We ran PBEsol on Ni3Sn4 [C2/m] (remark: not checked against measurements) and found that its e-ph coupling constant is 0.246, its λtr,xx (along a) is 0.254, its λtr along b (yy) is 0.253, its zz element of the transport electron-phonon coupling tensor λtr is 0.256 and its ω_log is 14.2 meV.